{"formula": "monoclinic Sr₃Au₂Ga₄", "sg": "C2/m", "xc": "r²SCAN", "a [Å]": 11.64, "lattice constant b [Å]": 4.475, "lattice parameter c [Å]": 8.974, "density ρ [g/cm³]": 6.890, "mean nearest-neighbour distance [Å]": 2.839, "∠(a, c) of the conventional cell [deg]": 105.3}
{"formula": "orthorhombic Ba₆Mg₂In(010)", "sg": "Fmmm", "case": "14.9 Å slab", "xc": "vdW-DF", "remark": "doubtful: it includes the strain energy of another functional's geometry", "surface energy γ [J/m²]": 0.55}
{"formula": "CaZr4Zn5", "sg": "P4/mmm", "case": "(101) surface, 9.9 Å film", "xc": "OFR2", "remark": "doubtful: it includes the strain energy of another functional's geometry", "surface energy γ [J/m²]": 1.69}
{"formula": "trigonal Sn₃Ge₈Si", "sg": "P3m1", "case": "As-for-Si substitution (As(Si)), 1/4 substitution", "xc": "r²SCAN+D3(BJ)-ATM", "remark": "doubtful: the moment doesn't fit the electron count, so bands are partly filled on this k-mesh", "calculated electronic gap between occupied and empty levels [eV]": 0.000}
{"formula": "rhombohedral Co₃NiCu₃(112̄0)", "sg": "R3m", "case": "6.2 Å slab", "xc": "r²SCAN", "mean density of states in a window of roughly ±0.2 eV centred on E_F [states/eV per atom]": 0.651, "near-E_F spin polarization [%]": -57.82, "maximum spin magnetic moment on a single atom [μ_B]": 2.128}
{"formula": "Zr2CrN3", "sg": "Immm", "case": "(001) surface, 9.3 Å film", "xc": "GGA-PBEsol", "surface energy γ [J/m²]": 2.80}
{"formula": "monoclinic RbBS₃", "sg": "P2₁/c", "xc": "HSE06", "calculated width of the largest electronic gap close to E_F [eV]": 3.488, "calculated electronic gap between occupied and empty levels [eV]": 3.488}
{"formula": "cubic Ca₆VO₈", "sg": "Fm3̄m", "xc": "HSE06", "maximum spin magnetic moment on a single atom [μ_B]": 1.006}
{"formula": "bixbyite diindium trioxide", "case": "Ru-for-In substitution (Ru(In)) (site 1 of 2), 1/16 substitution", "xc": "HSE06", "remark": "doubtful: it includes the strain energy of another functional's geometry", "substitution energy E_sub [eV]": 2.15}
{"formula": "orthorhombic FeCo₃Ge", "sg": "Cmcm", "xc": "GGA-PBEsol", "formation energy per atom [eV atom⁻¹]": -0.13}
{"formula": "cubic KReCl₆", "sg": "Fm3̄m", "xc": "r²SCAN", "formation energy per atom [eV atom⁻¹]": -1.08}
{"formula": "monoclinic CaZnTeO₅", "sg": "C2/c", "case": "neutral antisite Zn on the Te sublattice (Zn(Te)), calculated in a cell of 32 atoms", "xc": "GGA-PBEsol", "total spin magnetic moment of the cell [μ_B]": 2, "maximum spin magnetic moment on a single atom [μ_B]": 0.316}
{"formula": "monoclinic ordered Sn₀.₇₅Ge₀.₂₅Se(110)", "sg": "P2/c", "case": "10.5 Å slab", "xc": "HISS", "ionisation energy [eV]": 4.50}
{"formula": "orthorhombic Fe₆CoPd₅(001)", "sg": "Immm", "case": "5.6 Å slab", "xc": "r²SCAN", "calculated E_g [eV]": 0.00}
{"formula": "monoclinic Pb₄SnSe₅(100)", "sg": "C2/m", "case": "18.6 Å slab", "xc": "HSE06", "electron affinity χ [eV]": 3.78}
{"formula": "tetragonal W₄MoO₁₂", "sg": "I4/mmm", "xc": "GGA-PBEsol", "mean density of states in a window of roughly ±0.4 eV centred on E_F [states/eV per atom]": 0.378, "near-E_F spin polarization [%]": -12.67, "maximum spin magnetic moment on a single atom [μ_B]": 0.925}